Calculated properties

Q: What does HSE06 give for MoNa$_2$F$_6$ (P$\bar{3}$1m, trigonal) (+1.5% biaxial strain in the (10-10) plane)?
A: The net spin moment is 0.2 μB/atom.